| Compound | Space group | Case | Theory | Remark | Result |
|---|---|---|---|---|---|
| diamond cubic Si | Fd-3m | Al on Si's site next to interstitial O, net spin 0 μB at charge +1 and 1 μB at charge 0 | DD-r2SCAN | one charge is never the lowest (negative U); one vibration describes it poorly; such values missed their lab check | effective phonon energy (charge +1, along the +1/0 configuration coordinate) 37 meV; effective phonon energy (charge 0, along the +1/0 configuration coordinate) 23 meV |
| reaction TiCpCl3* → TiCl3* + (Cp)* on Al-terminated γ-TiAl(110) precovered with 7.3 CH3 per nm² | - | 1.37 nm² cell | rev-vdW-DF2 | this method missed its lab check on clean surfaces' barriers; the surface itself rearranges; the layer rearranges into a lower form than its reference; the saddle has no imaginary mode on a rigid slab; the program warned about an electronic state; counts from the reactant's rearranged layer; a lower path may have been missed; DFT didn't follow the whole path | activation barrier from the adsorbed reactant 1.69 eV |
| monoclinic HfO$_{2}$ | - | Zr-for-Hf substitution complexed with a Mg-for-Hf substitution ($\mathrm{Zr_{Hf}}$–$\mathrm{Mg_{Hf}}$), charge -1, spin 1/2, about C1 symmetry, nucleus: Zr with 7 O at 1.97 to 2.32 Å, part of the defect, 4.33 Å from the atom with the most spin | DD-PBE0 on HSE06 geometries | this charge is never the stable one; the isotropic part is numerically unsure by about 3 MHz; the isotropic part lacks core polarization | isotropic ⁹¹Zr hyperfine coupling a -0.60 MHz |
| Ru | P6$_{3}$/mmc, hexagonal | cleavage fracture on a (0001) plane decorated with Cd_Ru substitutional defects, 3.95 Cd per nm² or 1 per 4 primitive cells of the plane, neutral cell, cut between atomic planes 2.13 Å apart | r2SCAN meta-GGA | r2SCAN probably overstates the clean faces' magnetism | rigid separation energy (at a rigid opening of 2.2 Å) 4.362 J/m²; rigid separation energy (rigidly separated, far apart) 4.778 J/m² |
| diffusion of the pair of substitutional S and a vacancy on Si sites along the (111) twin boundary in MnP-type NiSi | - | - | DFT (PBEsol) | not checked against measurements; a lower path may exist | migration barrier (along [1-10]) 2.62 eV; migration barrier (in the plane, perpendicular to [1-10]) 2.62 eV; migration barrier in the easiest direction minus the bulk's 1.06 eV; migration barrier in the easiest direction minus the bulk's, plus the segregation energy -0.09 eV |
| transition state of the gas-phase ligand exchange Ta((CH3)3CN)(N(CH3)2)3 + Al(CH3)3 → Ta((CH3)3CN)(N(CH3)2)2(CH3) + Al(N(CH3)2)(CH3)2 | - | singlet path | ωB97X-D3(BJ) | - | Al-N distance (forming bond) 2.52 Å; Al-N Mayer bond order (forming bond) 0.20 |
| silicon vacancy close to the interface between a SiO$_{2}$ overlayer and 4H-SiC(11$\bar{2}$0) | - | 0.7 Å into the 4H-SiC from interface 1, at a site bonded to 3 C + 1 O | HSE06 hybrid DFT | one site in one model; a metastable level; the defect moves or rebonds away from this site; includes a wider rearrangement of the stack; this method missed its lab check | vertical level above valence band of 4H-SiC (charge +1 to 0) 3.38 eV; relaxation energy after the vertical transition (charge +1 to 0) 0.30 eV; vertical level above valence band of 4H-SiC (charge 0 to +1) 2.38 eV; relaxation energy after the vertical transition (charge 0 to +1) 0.70 eV; mass-weighted displacement ΔQ between the charge states (+1/0) 2.0 amu^½ Å |
| PbZrO$_{3}$ | Pbam, orthorhombic | K-for-Zr substitution ($\mathrm{K_{Zr}}$), with the pure elements as reservoirs | HSE06 hybrid DFT | a hybrid suits this metal reservoir poorly; not checked against measurements | formation energy with Fermi level in mid gap 7.64 eV; most stable charge with Fermi level in mid gap -3 e; formation energy with Fermi level at valence band top (charge -1) 11.72 eV; formation energy with Fermi level at valence band top (charge -3) 13.53 eV |